Computed values

r2SCAN+U predicts that Tl2CdCoF6 in P4/mmm, No. 123 has a mean atomic volume of 15.6 Å3/atom.

r²SCAN gives ordered Na0.5Li0.5F in I4_1/amd, No. 141 a mean atomic volume of 10.2 Å3/atom.